Computed values

non-crystalline In–Ga–Zn oxide with [In]:[Ga]:[Zn] = 1:3:2, Ga atom (neighbours O at 1.83, 1.86, 1.87 and 1.89 Å; nearest metal Ga at 3.09 Å; 2.32 Å from the defect) at interstitial H (charge +1; as a hydroxyl; nearest metals Ga at 2.3 Å, Zn at 2.4 Å, Ga at 3.3 Å, Zn at 3.3 Å and Zn at 3.4 Å) by r2SCAN (remark: not checked against measurements; a learned potential made the glass; without the cell's charged background, about 0.2 eV higher per unit of positive charge; with the core hole its sign may differ) -> initial-state Ga 1s binding-energy shift (relative to its element's mean in the defect-free film) 0.62 eV, initial-state Ga 1s binding-energy shift (relative to the same atom without the defect) 0.53 eV
amorphous In-Ga-O with In:Ga = 1:5, Ga atom (bonded to 4 O; 3.87 Å from the defect) at an O vacancy (charge +2; the missing O was bonded to 1 In and 2 Ga; nearest metals Ga at 2.0 Å, In at 2.4 Å, Ga at 2.5 Å, Ga at 3.4 Å and Ga at 3.7 Å) by r2SCAN (remark: not checked against measurements; a learned potential made the glass; the structure isn't a minimum in HSE06; includes a lasting rearrangement of the glass; without the cell's charged background, about 0.2 eV higher per unit of positive charge; with the core hole its sign may differ) -> initial-state Ga 1s binding-energy shift (relative to its element's mean in the defect-free film) -0.34 eV, initial-state Ga 1s binding-energy shift (relative to the same atom without the defect) -0.43 eV
amorphous Ga-Zn-O with Ga:Zn = 1:5, Ga atom (bonded to 4 O; 3.81 Å from the defect) at an O vacancy (charge +2; the missing O was bonded to 1 Ga and 3 Zn; nearest metals Zn at 2.1 Å, Zn at 2.2 Å, Zn at 2.3 Å, Ga at 2.4 Å and Zn at 3.5 Å) by r2SCAN (remark: not checked against measurements; a learned potential made the glass; includes a lasting rearrangement of the glass; without the cell's charged background, about 0.2 eV higher per unit of positive charge; with the core hole its sign may differ) -> initial-state Ga 1s binding-energy shift (relative to its element's mean in the defect-free film) 0.30 eV, initial-state Ga 1s binding-energy shift (relative to the same atom without the defect) 0.82 eV
amorphous InGaZnO4, Ga atom (bonded to 4 O; 3.54 Å from the defect) at an O vacancy (charge +2; the missing O was bonded to 1 Ga and 3 Zn; nearest metals Zn at 2.1 Å, Zn at 2.6 Å, Zn at 2.7 Å, Ga at 2.9 Å and In at 3.5 Å) by r2SCAN (remark: not checked against measurements; a learned potential made the glass; without the cell's charged background, about 0.2 eV higher per unit of positive charge; with the core hole its sign may differ) -> initial-state Ga 1s binding-energy shift (relative to its element's mean in the defect-free film) 0.08 eV, initial-state Ga 1s binding-energy shift (relative to the same atom without the defect) -0.13 eV
non-crystalline In–Ga–Zn oxide with [In]:[Ga]:[Zn] = 1:2:1, Ga atom (neighbours O at 1.85, 1.88, 1.89 and 1.92 Å; nearest metal Zn at 2.77 Å; 2.91 Å from the defect) at an O vacancy (charge +2; the missing O was bonded to 1 In and 2 Ga; nearest metals In at 1.8 Å, Ga at 2.1 Å, Ga at 2.9 Å, Zn at 3.2 Å and Ga at 3.3 Å) by r2SCAN (remark: not checked against measurements; a learned potential made the glass; without the cell's charged background, about 0.2 eV higher per unit of positive charge; with the core hole its sign may differ) -> initial-state Ga 1s binding-energy shift (relative to its element's mean in the defect-free film) 0.24 eV, initial-state Ga 1s binding-energy shift (relative to the same atom without the defect) 0.65 eV
amorphous In-Ga-O with In:Ga = 1:1, Ga atom (bonded to 4 O; 3.46 Å from the defect) at interstitial H (charge -1; as H on metal; nearest metals Ga at 1.8 Å, In at 2.0 Å, In at 2.7 Å, In at 3.1 Å and In at 3.4 Å) by r2SCAN (remark: not checked against measurements; a learned potential made the glass; usually not the lowest form at this charge; includes a lasting rearrangement of the glass; without the cell's charged background, about 0.2 eV higher per unit of positive charge; with the core hole its sign may differ) -> initial-state Ga 1s binding-energy shift (relative to its element's mean in the defect-free film) -0.16 eV, initial-state Ga 1s binding-energy shift (relative to the same atom without the defect) -0.17 eV
amorphous In-Ga-Zn oxide (In:Ga:Zn = 3:1:2), Ga atom (bonded to 4 O; 3.61 Å from the defect) at interstitial H (charge -1; as H on metal; nearest metals In at 1.7 Å, In at 3.1 Å, In at 3.3 Å, Ga at 3.6 Å and Zn at 3.7 Å) by r2SCAN (remark: not checked against measurements; a learned potential made the glass; usually not the lowest form at this charge; without the cell's charged background, about 0.2 eV higher per unit of positive charge; with the core hole its sign may differ) -> initial-state Ga 1s binding-energy shift (relative to its element's mean in the defect-free film) 0.07 eV, initial-state Ga 1s binding-energy shift (relative to the same atom without the defect) -0.01 eV
non-crystalline In–Ga–Zn oxide with [In]:[Ga]:[Zn] = 4:2:3, Ga atom (neighbours O at 1.82, 1.84 and 1.96 Å; H at 1.59 Å; nearest metal In at 3.20 Å; 1.59 Å from the defect) at an O vacancy holding two H (charge +2; as one H on metal and a hydroxyl; the missing O was bonded to 2 In and 2 Ga; nearest metals Ga at 1.8 Å, Ga at 2.2 Å, In at 2.4 Å, In at 2.5 Å and Zn at 3.5 Å) by r2SCAN (remark: not checked against measurements; a learned potential made the glass; without the cell's charged background, about 0.2 eV higher per unit of positive charge; with the core hole its sign may differ) -> initial-state Ga 1s binding-energy shift (relative to its element's mean in the defect-free film) 0.75 eV, initial-state Ga 1s binding-energy shift (relative to the same atom without the defect) 0.61 eV
amorphous In-Ga-Zn oxide (In:Ga:Zn = 1:4:1), Ga atom (bonded to 4 O; 2.00 Å from the defect) at an O vacancy (charge +2; the missing O was bonded to 3 Ga; nearest metals Ga at 2.0 Å, Ga at 2.1 Å, Ga at 2.2 Å, Ga at 2.9 Å and Ga at 3.5 Å) by r2SCAN (remark: not checked against measurements; a learned potential made the glass; includes a lasting rearrangement of the glass; without the cell's charged background, about 0.2 eV higher per unit of positive charge; with the core hole its sign may differ) -> initial-state Ga 1s binding-energy shift (relative to its element's mean in the defect-free film) 0.34 eV, initial-state Ga 1s binding-energy shift (relative to the same atom without the defect) 0.62 eV
amorphous Ga2O3, Ga atom (bonded to 5 O; 3.19 Å from the defect) at interstitial H (charge -1; as H on metal; nearest metals Ga at 1.6 Å, Ga at 2.8 Å, Ga at 2.9 Å, Ga at 3.0 Å and Ga at 3.2 Å) by r2SCAN (remark: not checked against measurements; a learned potential made the glass; usually not the lowest form at this charge; without the cell's charged background, about 0.2 eV higher per unit of positive charge; with the core hole its sign may differ) -> initial-state Ga 1s binding-energy shift (relative to its element's mean in the defect-free film) -0.08 eV, initial-state Ga 1s binding-energy shift (relative to the same atom without the defect) -0.15 eV
amorphous In-Ga-O with In:Ga = 1:2, Ga atom (bonded to 4 O; 3.19 Å from the defect) at interstitial H (charge -1; as H on metal; nearest metals In at 1.8 Å, Ga at 1.9 Å, Ga at 3.2 Å, In at 3.3 Å and Ga at 3.7 Å) by r2SCAN (remark: not checked against measurements; a learned potential made the glass; usually not the lowest form at this charge; without the cell's charged background, about 0.2 eV higher per unit of positive charge; with the core hole its sign may differ) -> initial-state Ga 1s binding-energy shift (relative to its element's mean in the defect-free film) 0.04 eV, initial-state Ga 1s binding-energy shift (relative to the same atom without the defect) -0.22 eV
amorphous Ga-Zn oxide (Ga:Zn = 5:1), Ga atom (bonded to 4 O; 3.77 Å from the defect) at an O vacancy holding two H (charge +2; as one H on metal and a hydroxyl; the missing O was bonded to 3 Ga; nearest metals Ga at 1.8 Å, Ga at 1.9 Å, Ga at 2.2 Å, Ga at 3.4 Å and Ga at 3.7 Å) by r2SCAN (remark: not checked against measurements; a learned potential made the glass; without the cell's charged background, about 0.2 eV higher per unit of positive charge; with the core hole its sign may differ) -> initial-state Ga 1s binding-energy shift (relative to its element's mean in the defect-free film) 0.17 eV, initial-state Ga 1s binding-energy shift (relative to the same atom without the defect) 0.02 eV